Relaxed structures from a DFT study of an N vacancy near the interface of Si3N4 on Si(111)

They can include metastable forms and reference structures, such as a clean host or a free molecule. Learned potentials proposed many of the starting structures, and made any amorphous part.

A periodic cell (H25N82Si172, net moment 1 μB), relaxed in r2SCAN:
279
Lattice="11.5491 0 0 0 13.3358 0 -0.9832 0.6514 26.3475" pbc="T T T"
Si 1.61 3.389 0.503
Si 7.431 6.504 0.456
Si 11.15 6.684 0.489
Si 3.626 6.934 0.58
Si 11.214 0.308 0.737
Si 5.277 3.606 0.705
Si 1.794 10.184 0.682
Si 5.697 10.208 0.708
Si 3.494 0.183 0.757
Si 9.325 10.235 0.934
Si 9.354 3.378 0.978
Si 7.48 0.18 1.143
Si 1.651 5.69 1.188
Si 11.322 8.998 1.286
Si 7.476 8.852 1.389
Si 5.445 5.763 1.536
Si 3.694 9.105 1.473
Si 1.573 12.401 1.496
Si 3.487 2.38 1.565
Si 7.264 2.478 1.593
Si 9.322 5.657 1.589
Si 5.46 12.402 1.55
Si 11.324 2.408 1.721
Si 9.423 12.421 1.806
Si 1.659 5.69 3.673
Si 11.31 9.014 3.733
Si 7.433 8.982 3.795
Si 3.626 9.057 3.832
Si 3.543 2.389 3.913
Si 7.373 2.422 3.937
Si 9.336 5.709 3.931
Si 5.498 5.751 3.899
Si 1.618 12.4 3.87
Si 5.468 12.409 3.893
Si 11.289 2.382 4.031
Si 9.408 12.392 4.088
Si 1.68 7.903 4.54
Si 3.553 4.618 4.634
Si 9.381 7.947 4.619
Si 7.405 11.247 4.604
Si 3.557 11.274 4.62
Si 1.656 1.258 4.745
Si 5.472 1.288 4.706
Si 9.312 1.306 4.75
Si 7.401 4.624 4.714
Si 11.301 4.629 4.652
Si 5.513 7.957 4.687
Si 11.318 11.212 4.685
Si 1.672 7.905 6.936
Si 3.565 4.595 7.023
Si 11.263 4.607 7.019
Si 9.351 7.938 6.985
Si 5.495 7.958 7.042
Si -0.253 11.269 7.025
Si 3.571 11.278 6.965
Si 7.392 11.277 6.981
Si 1.655 1.27 7.092
Si 5.492 1.288 7.059
Si 9.311 1.283 7.1
Si 7.412 4.617 7.059
Si -0.264 6.824 7.75
Si 1.67 10.139 7.714
Si 9.333 10.171 7.708
Si 1.625 3.508 7.842
Si 3.583 6.803 7.797
Si 7.412 6.839 7.801
Si 5.479 10.19 7.81
Si -0.288 13.509 7.835
Si 3.59 13.474 7.801
Si 5.505 3.507 7.864
Si 9.324 3.498 7.863
Si 7.382 13.486 7.869
Si 1.666 10.172 10.037
Si 9.329 10.173 10.031
Si -0.274 6.813 10.096
Si 3.602 13.468 10.137
Si 1.598 3.513 10.218
Si 9.289 3.473 10.242
Si 3.6 6.774 10.166
Si 7.385 6.828 10.154
Si 5.473 10.195 10.18
Si -0.289 13.542 10.207
Si 5.535 3.497 10.256
Si 7.37 13.476 10.268
Si -0.274 9.067 10.705
Si 3.563 2.364 10.829
Si 3.538 9.014 10.825
Si 7.427 9.067 10.838
Si 9.32 5.73 10.88
Si 1.666 12.39 10.862
Si 9.344 12.355 10.884
Si 1.644 5.75 10.976
Si -0.337 2.433 11.095
Si 5.52 5.707 11.111
Si 5.442 12.373 11.134
Si 7.404 2.33 11.187
Si -0.293 9.062 12.992
Si 3.523 2.368 13.127
Si 3.465 9.033 13.137
Si 9.316 5.799 13.205
Si 7.383 9.081 13.158
Si 9.36 12.308 13.21
Si 1.646 12.433 13.197
Si 1.714 5.808 13.356
Si -0.393 2.547 13.522
Si 5.56 5.71 13.567
Si 5.364 12.358 13.591
Si 7.412 2.27 13.689
Si 9.351 8.044 13.887
Si -0.209 11.223 13.884
Si 1.56 1.356 13.976
Si 5.427 8.076 13.984
Si 7.411 11.251 14.032
Si 3.557 4.508 14.074
Si 1.517 8.049 14.06
Si -0.292 5.012 14.199
Si 3.378 11.117 14.155
Si 9.488 0.997 14.342
Si 7.609 4.601 14.334
Si 5.209 1.278 14.38
H 7.597 11.076 15.52
N 9.693 8.214 15.607
N 5.417 8.701 15.603
N 0.18 11.176 15.618
N 1.699 1.516 15.718
N 3.326 3.977 15.715
N -0.566 5.833 15.841
N 1.062 8.385 15.807
N 3.029 10.45 15.803
H 7.089 1.592 15.945
N 9.819 13.473 15.897
H 9.409 9.117 15.981
N 4.568 1.436 16.085
N 8.097 4.663 16.068
H 6.248 8.472 16.143
Si 3.055 2.32 16.273
Si -0.414 7.59 16.318
Si 1.368 10.071 16.316
H 1.389 0.768 16.355
H -0.303 3.054 16.591
Si 4.386 9.64 16.599
Si 9.752 4.939 16.689
Si -0.53 12.341 16.669
N 7.132 1.864 16.927
N 10.324 3.319 16.922
Si 7.281 3.639 17.208
Si 3.929 4.318 17.278
Si 8.768 13.159 17.269
N 5.582 3.82 17.447
Si 5.453 2.012 17.466
H 3.333 7.739 17.465
H 3.554 12.534 17.541
H 2.329 5.914 17.552
H 8.228 7.824 17.554
N 5.369 10.649 17.579
N 9.831 11.799 17.745
N 0.726 13.044 17.687
N 3.733 8.607 17.795
N 3.091 2.89 17.915
Si 6.835 11.554 17.915
N 1.044 10.37 18.017
N 3.158 5.618 18.057
N -0.67 8.115 18.066
H 0.343 0.495 18.207
N 9.574 5.753 18.198
Si 9.738 2.587 18.343
Si 9.315 7.395 18.425
N 3.278 12.167 18.447
N 9.427 0.919 18.47
N 8.232 3.482 18.645
N 7.929 10.323 18.566
Si 1.62 11.914 18.675
H 10.047 5.316 18.982
Si 0.132 9.32 19.044
N 4.979 1.624 19.134
Si 4.593 11.26 19.079
H 0.162 3.46 19.243
Si 9.319 11.156 19.195
N 5.986 12.284 19.238
Si 4.492 8.453 19.305
N 6.17 8.102 19.357
H 7.329 1.026 19.473
Si 3.581 2.622 19.53
N -0.556 2.803 19.525
Si 7.389 9.231 19.689
Si 3.128 5.66 19.78
Si 8.682 0.618 19.97
H 1.452 1.845 19.965
N 8.511 7.737 20.015
Si 7.818 4.155 20.149
N 10.399 10.101 20.055
Si 5.623 13.695 20.094
N 6.602 5.391 20.183
N 3.74 7.21 20.163
N 4.258 9.92 20.219
N 4.029 4.207 20.275
N 8.622 12.288 20.349
N 1.239 9.022 20.357
N 1.536 11.97 20.405
N 2.295 2.017 20.509
N 1.569 6.135 20.543
Si 6.854 6.988 20.453
H 9.109 7.838 20.843
N 9.309 4.519 20.912
Si 2.234 7.726 20.861
Si 10.373 3.118 21.092
N 9.145 1.792 21.16
N 6.795 3.26 21.23
Si 5.516 4.413 21.202
N 7.237 9.914 21.222
N 4.426 12.915 21.157
Si 1.398 10.512 21.373
N 6.564 0.692 21.533
Si 2.811 12.533 21.551
Si 7.801 11.503 21.74
N 0.398 3.912 21.819
Si 10.268 10.062 21.821
Si 0.725 5.573 21.929
Si 7.604 1.966 21.98
Si 3.83 9.704 21.998
N 6.544 7.329 22.125
Si 2.02 1.973 22.225
N 2.792 10.976 22.306
N 2.778 8.313 22.384
Si 9.445 5.049 22.506
N -0.794 6.184 22.547
Si 6.63 8.952 22.549
N 0.204 10.428 22.538
Si 5.509 13.12 22.503
N 9.172 11.133 22.628
N 2.453 13.69 22.705
N 5.199 4.983 22.848
N 9.651 8.667 22.779
N 5.119 9.563 23.049
N 6.573 11.9 22.982
H 2.691 5.541 23.08
N 0.563 1.885 23.2
N 3.311 2.702 23.233
N 9.947 3.559 23.32
N 8.082 5.514 23.312
N 1.767 5.924 23.278
Si 6.472 6.099 23.391
Si 0.104 3.506 23.501
N 7.806 1.889 23.668
Si 10.531 7.459 23.68
Si 2.036 7.581 23.784
Si 8.944 9.89 23.817
N 4.963 13.89 23.944
Si 3.304 1.066 23.994
Si 4.382 3.849 23.991
N 0.471 8.205 24.145
N 7.316 9.521 24.08
Si 5.984 10.663 24.063
Si 0.238 9.944 24.202
Si 6.343 1.499 24.542
Si 9.125 2.65 24.568
N 5.587 2.961 24.843
Si 0.573 1.686 24.908
N 10.213 10.147 24.922
Si 8.374 5.705 25.005
H 3.956 8.008 25.005
H 2.068 11.195 25.008
N 6.743 6.444 25.143
N 9.706 6.869 25.14
N 0.617 3.48 25.163
H 6.259 3.628 25.219
N 3.008 7.69 25.186
H 4.96 12.255 25.205
N 10.338 1.454 25.345
H 3.364 5.563 25.313
N 1.164 10.839 25.29
H 10.161 11.071 25.335
N 2.166 0.978 25.356
N 3.884 4.696 25.381
N 5.084 11.254 25.364
N 8.573 4.029 25.567
H 7.647 13.297 25.599
N 7.032 0.726 25.847
H 8.159 11.267 25.837

A periodic cell (H25N82Si172, charge +3), relaxed in r2SCAN:
279
Lattice="11.5491 0 0 0 13.3358 0 -0.9832 0.6514 26.3475" pbc="T T T"
Si 7.448 6.494 0.433
Si 1.622 3.391 0.479
Si 11.159 6.678 0.464
Si 3.634 6.932 0.558
Si 3.493 0.183 0.743
Si 11.213 0.309 0.721
Si 5.281 3.609 0.673
Si 1.809 10.177 0.657
Si 5.712 10.214 0.694
Si 9.334 10.235 0.915
Si 9.355 3.379 0.978
Si 7.489 0.181 1.132
Si 1.669 5.693 1.18
Si 11.337 9 1.25
Si 7.496 8.852 1.384
Si 5.471 5.767 1.524
Si 3.721 9.107 1.465
Si 1.584 12.402 1.495
Si 5.47 12.41 1.546
Si 3.506 2.386 1.556
Si 7.273 2.48 1.598
Si 9.348 5.663 1.594
Si 11.349 2.415 1.714
Si 9.435 12.419 1.795
Si 1.667 5.694 3.658
Si 11.32 9.015 3.705
Si 7.443 8.985 3.781
Si 3.633 9.058 3.816
Si 3.55 2.391 3.898
Si 7.377 2.428 3.933
Si 9.341 5.718 3.925
Si 5.506 5.755 3.882
Si 1.621 12.399 3.86
Si 5.472 12.413 3.882
Si 11.293 2.386 4.017
Si 9.413 12.394 4.074
Si 1.692 7.91 4.538
Si 3.566 4.627 4.633
Si 9.398 7.959 4.621
Si 3.568 11.28 4.624
Si 7.416 11.253 4.606
Si 1.669 1.264 4.743
Si 5.484 1.294 4.713
Si 7.413 4.634 4.717
Si 11.315 4.638 4.653
Si 5.528 7.965 4.684
Si 11.328 11.211 4.682
Si 9.323 1.31 4.751
Si 1.673 7.909 6.928
Si 3.565 4.6 7.017
Si 11.264 4.611 7.014
Si 9.353 7.945 6.979
Si 5.497 7.964 7.034
Si -0.254 11.273 7.017
Si 3.572 11.28 6.963
Si 7.39 11.283 6.976
Si 1.655 1.275 7.084
Si 5.492 1.292 7.059
Si 9.312 1.288 7.096
Si 7.413 4.623 7.056
Si 1.676 10.146 7.722
Si 9.338 10.181 7.716
Si 1.629 3.516 7.849
Si -0.257 6.833 7.758
Si 3.591 6.814 7.804
Si 7.419 6.848 7.807
Si 5.485 10.197 7.821
Si -0.282 13.516 7.843
Si 3.596 13.48 7.811
Si 5.511 3.516 7.874
Si 9.331 3.506 7.871
Si 7.39 13.494 7.882
Si 1.663 10.18 10.04
Si 9.322 10.183 10.034
Si -0.278 6.82 10.099
Si 3.599 13.473 10.141
Si 1.59 3.521 10.219
Si 9.284 3.48 10.244
Si 3.596 6.782 10.167
Si 7.378 6.835 10.155
Si 5.467 10.203 10.185
Si -0.294 13.551 10.209
Si 5.53 3.505 10.261
Si 7.365 13.484 10.275
Si -0.274 9.08 10.719
Si 3.562 2.375 10.844
Si 3.538 9.024 10.843
Si 9.32 5.74 10.892
Si 7.427 9.075 10.853
Si 1.665 12.4 10.875
Si 9.346 12.367 10.902
Si 1.643 5.761 10.989
Si -0.339 2.445 11.111
Si 5.517 5.719 11.125
Si 5.442 12.384 11.15
Si 7.404 2.341 11.204
Si -0.306 9.072 13.001
Si 3.51 2.374 13.136
Si 9.299 5.807 13.212
Si 3.453 9.044 13.15
Si 7.373 9.088 13.167
Si 9.351 12.315 13.223
Si 1.641 12.439 13.205
Si 1.702 5.821 13.362
Si -0.403 2.562 13.533
Si 5.546 5.719 13.574
Si 5.356 12.368 13.599
Si 7.402 2.278 13.699
Si 9.347 8.056 13.901
Si -0.21 11.235 13.902
Si 1.554 1.363 13.992
Si 5.42 8.089 14
Si 7.407 11.259 14.044
Si 3.549 4.515 14.091
Si 1.512 8.066 14.079
Si -0.3 5.032 14.214
Si 3.378 11.129 14.174
Si 9.492 1.006 14.363
Si 5.202 1.293 14.398
Si 7.602 4.613 14.351
H 7.591 11.088 15.527
N 9.692 8.227 15.61
N 5.42 8.717 15.609
N 0.183 11.19 15.622
N 1.694 1.518 15.723
N 3.317 3.982 15.72
N -0.572 5.844 15.839
N 1.057 8.398 15.809
N 3.029 10.458 15.806
H 7.084 1.588 15.947
N 9.816 13.477 15.898
H 9.386 9.114 16.002
N 4.562 1.445 16.086
N 8.087 4.679 16.069
H 6.247 8.481 16.153
Si 3.046 2.325 16.288
Si -0.418 7.603 16.333
Si 1.368 10.083 16.33
H 1.376 0.775 16.367
H -0.3 3.074 16.596
Si 4.386 9.65 16.615
Si 9.746 4.946 16.694
Si -0.526 12.35 16.685
N 7.127 1.873 16.924
N 10.307 3.318 16.886
Si 7.271 3.648 17.21
Si 3.924 4.326 17.288
Si 8.762 13.155 17.273
N 5.575 3.827 17.444
Si 5.451 2.018 17.474
H 3.337 7.74 17.47
H 2.318 5.915 17.559
H 8.233 7.817 17.553
N 5.368 10.659 17.585
H 3.56 12.548 17.551
N 9.83 11.799 17.744
N 0.727 13.058 17.694
N 3.729 8.612 17.799
N 3.086 2.895 17.921
Si 6.833 11.558 17.928
N 1.041 10.383 18.021
N 3.154 5.627 18.056
N -0.67 8.121 18.067
H 0.339 0.506 18.218
N 9.585 5.757 18.2
Si 9.73 2.588 18.317
Si 9.315 7.397 18.434
N 9.424 0.922 18.461
N 3.28 12.175 18.452
N 8.231 3.489 18.636
N 7.93 10.328 18.567
Si 1.624 11.927 18.685
H 10.065 5.318 18.98
Si 0.134 9.327 19.05
N 4.979 1.629 19.136
Si 4.593 11.269 19.091
H 0.173 3.466 19.189
Si 9.321 11.159 19.198
N 5.989 12.29 19.248
Si 4.493 8.459 19.31
N 6.171 8.11 19.355
H 7.336 1.036 19.481
Si 3.58 2.624 19.537
N -0.548 2.814 19.48
Si 7.39 9.238 19.692
Si 3.129 5.665 19.78
Si 8.692 0.623 19.97
H 1.454 1.839 19.966
N 8.512 7.741 20.017
Si 7.82 4.161 20.141
N 10.4 10.104 20.056
Si 5.629 13.703 20.101
N 6.603 5.396 20.177
N 3.743 7.213 20.166
N 4.26 9.925 20.225
N 4.028 4.209 20.274
Si 6.853 6.993 20.448
N 1.243 9.028 20.357
N 1.54 11.976 20.412
N 8.629 12.293 20.351
N 2.295 2.015 20.513
N 1.569 6.139 20.537
H 9.109 7.839 20.846
N 9.314 4.52 20.904
Si 2.235 7.729 20.859
Si 10.388 3.13 21.042
N 9.164 1.805 21.154
N 6.801 3.265 21.222
Si 5.519 4.414 21.192
N 7.243 9.919 21.227
N 4.431 12.924 21.165
Si 1.403 10.516 21.374
N 6.574 0.699 21.54
Si 2.817 12.534 21.556
Si 7.807 11.51 21.743
N 0.38 3.913 21.802
Si 10.27 10.068 21.82
Si 0.719 5.575 21.914
Si 7.617 1.976 21.973
Si 3.832 9.706 22.001
N 6.545 7.333 22.123
Si 2.025 1.966 22.224
N 2.795 10.977 22.313
N 2.777 8.313 22.386
Si 9.451 5.046 22.498
N -0.796 6.19 22.534
Si 6.634 8.954 22.55
N 0.206 10.428 22.539
Si 5.518 13.126 22.507
N 9.178 11.139 22.634
N 2.456 13.688 22.715
N 5.203 4.981 22.843
N 9.652 8.671 22.782
N 6.581 11.905 22.988
H 2.683 5.535 23.069
N 5.121 9.563 23.055
N 0.566 1.891 23.196
N 3.314 2.702 23.235
N 8.08 5.51 23.301
N 1.759 5.915 23.274
N 9.952 3.59 23.358
Si 6.472 6.1 23.374
Si 0.102 3.512 23.489
N 7.808 1.909 23.666
Si 10.533 7.46 23.666
Si 2.031 7.575 23.772
Si 8.947 9.894 23.817
Si 3.315 1.069 23.99
Si 4.386 3.853 23.979
N 4.973 13.894 23.954
N 7.32 9.522 24.087
Si 5.99 10.665 24.058
N 0.47 8.201 24.156
Si 0.24 9.94 24.193
Si 6.346 1.514 24.538
Si 9.123 2.664 24.567
Si 0.581 1.69 24.898
N 5.584 2.971 24.86
N 10.219 10.158 24.932
Si 8.376 5.701 24.983
H 3.949 8.03 24.986
H 2.071 11.208 24.981
N 6.749 6.441 25.139
N 9.709 6.862 25.134
N 0.632 3.481 25.158
H 6.269 3.645 25.202
N 3.012 7.687 25.178
H 4.955 12.258 25.191
H 3.378 5.586 25.293
N 1.179 10.834 25.281
H 10.175 11.108 25.287
N 2.171 0.981 25.357
N 10.344 1.464 25.351
N 3.882 4.709 25.368
N 5.096 11.261 25.366
N 8.564 4.036 25.581
H 7.651 13.31 25.584
N 7.05 0.747 25.845
H 8.158 11.275 25.827

A periodic cell (H25N82Si172, net moment 1 μB), relaxed in r2SCAN:
279
Lattice="11.5491 0 0 0 13.3358 0 -0.9832 0.6514 26.3475" pbc="T T T"
Si 7.438 6.502 0.449
Si 1.616 3.389 0.481
Si 11.15 6.677 0.476
Si 3.628 6.925 0.569
Si 11.226 0.308 0.727
Si 5.281 3.6 0.699
Si 1.803 10.179 0.67
Si 5.703 10.212 0.708
Si 3.497 0.184 0.754
Si 9.332 10.235 0.925
Si 9.351 3.381 0.992
Si 7.492 0.18 1.138
Si 1.653 5.688 1.179
Si 11.327 8.997 1.264
Si 7.483 8.853 1.383
Si 5.451 5.76 1.528
Si 3.701 9.099 1.462
Si 1.579 12.396 1.489
Si 5.467 12.407 1.544
Si 3.487 2.381 1.561
Si 7.264 2.475 1.598
Si 9.326 5.66 1.593
Si 11.33 2.409 1.713
Si 9.433 12.42 1.8
Si 1.666 5.695 3.665
Si 11.32 9.017 3.72
Si 7.443 8.987 3.788
Si 3.635 9.058 3.821
Si 3.549 2.392 3.908
Si 7.379 2.423 3.938
Si 9.342 5.718 3.929
Si 5.505 5.752 3.89
Si 1.625 12.4 3.862
Si 5.477 12.414 3.886
Si 11.298 2.386 4.022
Si 9.418 12.395 4.08
Si 1.686 7.91 4.538
Si 3.558 4.622 4.632
Si 11.307 4.634 4.647
Si 9.389 7.955 4.619
Si 3.564 11.276 4.616
Si 7.412 11.253 4.601
Si 1.661 1.26 4.744
Si 5.475 1.292 4.708
Si 9.321 1.309 4.748
Si 7.407 4.63 4.713
Si 5.52 7.959 4.681
Si 11.325 11.214 4.685
Si 1.678 7.916 6.934
Si 3.568 4.605 7.021
Si 11.269 4.617 7.012
Si 9.358 7.949 6.982
Si 5.501 7.964 7.034
Si -0.247 11.275 7.024
Si 3.578 11.284 6.961
Si 7.397 11.283 6.977
Si 1.66 1.276 7.089
Si 5.496 1.294 7.06
Si 9.32 1.29 7.098
Si 7.419 4.626 7.056
Si 1.675 10.151 7.725
Si 9.337 10.182 7.714
Si 1.625 3.518 7.841
Si -0.259 6.834 7.752
Si 3.587 6.814 7.801
Si 7.417 6.849 7.801
Si 5.482 10.195 7.811
Si -0.282 13.517 7.843
Si 3.592 13.479 7.806
Si 5.509 3.517 7.866
Si 9.331 3.508 7.863
Si 7.388 13.494 7.871
Si 1.672 10.188 10.05
Si 9.332 10.187 10.037
Si -0.27 6.826 10.097
Si 3.605 13.48 10.14
Si 1.595 3.527 10.214
Si 9.299 3.487 10.239
Si 3.602 6.789 10.169
Si 7.389 6.84 10.152
Si 5.476 10.202 10.179
Si -0.284 13.552 10.215
Si 5.537 3.515 10.255
Si 7.375 13.488 10.268
Si -0.272 9.082 10.715
Si 3.561 2.382 10.823
Si 3.539 9.027 10.841
Si 9.323 5.745 10.885
Si 7.429 9.079 10.851
Si 1.67 12.408 10.888
Si 9.347 12.369 10.896
Si 1.643 5.764 10.985
Si -0.336 2.445 11.108
Si 5.521 5.726 11.117
Si 5.445 12.381 11.132
Si 7.409 2.346 11.181
Si -0.291 9.076 13.002
Si 3.513 2.401 13.114
Si 9.312 5.809 13.208
Si 3.466 9.046 13.154
Si 7.385 9.095 13.172
Si 9.368 12.325 13.223
Si 1.656 12.463 13.228
Si 1.714 5.817 13.363
Si -0.389 2.564 13.539
Si 5.564 5.728 13.566
Si 5.367 12.368 13.58
Si 7.409 2.292 13.672
Si 9.353 8.055 13.894
Si -0.199 11.237 13.894
Si 1.573 1.395 14.011
Si 5.428 8.087 13.997
Si 7.414 11.27 14.033
Si 3.567 4.533 14.081
Si 1.516 8.057 14.069
Si -0.296 5.023 14.203
Si 3.385 11.127 14.174
Si 5.196 1.294 14.33
Si 9.492 1.015 14.354
Si 7.601 4.624 14.351
H 7.588 11.106 15.52
N 9.696 8.222 15.609
N 5.424 8.704 15.614
N 0.198 11.181 15.621
N 1.725 1.591 15.738
N 3.356 4.012 15.703
N -0.577 5.835 15.832
N 1.057 8.392 15.805
N 3.04 10.451 15.816
H 7.08 1.854 15.864
N 9.839 13.458 15.888
N 4.547 1.417 16.007
N 8.072 4.695 16.048
H 9.404 9.117 15.994
H 6.208 8.39 16.182
Si 3.111 2.386 16.298
Si -0.415 7.586 16.325
Si 1.376 10.069 16.326
H 1.439 0.825 16.359
H -0.324 3.085 16.633
Si 4.391 9.628 16.624
Si 9.7 4.944 16.657
Si -0.497 12.347 16.678
N 10.259 3.314 16.847
N 7.04 2.044 16.865
Si 7.079 3.793 17.245
Si 3.979 4.434 17.272
Si 8.795 13.118 17.259
Si 5.582 1.241 17.401
N 5.603 4.472 17.465
H 3.308 7.71 17.501
H 8.225 7.832 17.554
N 5.366 10.643 17.611
H 3.571 12.452 17.553
H 2.042 5.59 17.66
N 0.756 13.046 17.695
N 3.735 8.584 17.803
N 9.864 11.792 17.751
N 3.12 2.956 17.907
Si 6.813 11.588 17.941
N 2.981 5.631 18.042
N 1.047 10.37 18.024
N -0.672 8.114 18.068
H 0.402 0.526 18.19
N 9.572 5.756 18.176
Si 9.629 2.615 18.27
N 9.368 0.935 18.429
Si 9.308 7.391 18.424
N 3.295 12.14 18.479
N 8.157 3.522 18.626
N 7.932 10.335 18.564
Si 1.633 11.909 18.694
H 10.068 5.311 18.941
Si 0.135 9.313 19.049
N 4.996 1.556 19.087
H 0.132 3.441 19.105
Si 4.598 11.22 19.125
Si 9.325 11.155 19.197
Si 4.489 8.423 19.314
N -0.612 2.829 19.419
N 6.173 8.112 19.368
N 6.007 12.21 19.352
H 7.308 1.009 19.488
Si 3.642 2.631 19.474
Si 7.391 9.242 19.689
Si 3.095 5.637 19.753
H 1.516 1.824 19.944
Si 8.677 0.625 19.953
N 8.512 7.742 20.016
Si 7.787 4.162 20.143
N 10.402 10.098 20.058
Si 5.612 13.667 20.129
N 6.602 5.408 20.247
N 3.742 7.174 20.163
N 4.243 9.883 20.248
N 4.028 4.206 20.283
N 1.242 9.013 20.361
N 1.541 11.962 20.423
N 8.647 12.296 20.35
N 2.35 2.012 20.495
N 1.547 6.136 20.541
Si 6.855 7.002 20.466
H 9.117 7.838 20.839
N 9.285 4.516 20.909
Si 2.238 7.708 20.855
Si 10.37 3.142 20.987
N 9.151 1.809 21.135
N 6.773 3.254 21.231
Si 5.5 4.422 21.207
N 7.243 9.92 21.23
N 4.424 12.904 21.201
Si 1.399 10.497 21.377
N 6.567 0.69 21.554
Si 2.811 12.514 21.578
Si 7.802 11.515 21.737
N 0.341 3.911 21.773
Si 10.264 10.063 21.821
Si 0.69 5.571 21.904
Si 7.608 1.978 21.971
Si 3.825 9.68 22.017
N 6.545 7.345 22.14
Si 2.055 1.958 22.205
N 2.784 10.952 22.327
N 2.777 8.284 22.39
Si 9.436 5.032 22.505
N -0.819 6.189 22.531
N 0.201 10.418 22.54
Si 5.517 13.12 22.531
Si 6.634 8.963 22.557
N 9.174 11.14 22.631
N 2.456 13.679 22.726
N 9.644 8.672 22.787
N 5.191 4.989 22.862
N 6.584 11.902 23.001
H 2.65 5.498 23.072
N 5.119 9.564 23.067
N 0.589 1.9 23.183
N 3.329 2.694 23.235
N 8.069 5.503 23.313
N 1.73 5.891 23.273
N 9.948 3.597 23.381
Si 6.466 6.104 23.385
Si 0.096 3.51 23.473
N 7.816 1.901 23.665
Si 10.519 7.453 23.67
Si 2.02 7.549 23.776
Si 8.944 9.899 23.82
Si 3.314 1.068 24.001
Si 4.391 3.85 23.991
N 4.973 13.891 23.973
N 0.462 8.189 24.149
N 7.319 9.527 24.095
Si 5.988 10.665 24.072
Si 0.238 9.929 24.197
Si 6.357 1.512 24.543
Si 9.127 2.663 24.578
Si 0.59 1.7 24.891
N 5.598 2.97 24.856
N 10.217 10.152 24.929
Si 8.366 5.695 24.996
H 3.946 7.975 24.983
H 2.076 11.176 24.992
N 0.634 3.483 25.148
N 6.743 6.444 25.148
N 9.7 6.859 25.138
H 6.28 3.642 25.208
N 2.999 7.66 25.178
H 4.959 12.261 25.206
N 10.353 1.461 25.346
H 3.365 5.559 25.313
N 1.174 10.822 25.284
H 10.176 11.09 25.313
N 2.172 0.982 25.361
N 3.878 4.688 25.385
N 5.09 11.262 25.374
N 8.55 4.03 25.589
H 7.663 13.31 25.593
N 7.06 0.746 25.849
H 8.166 11.276 25.834
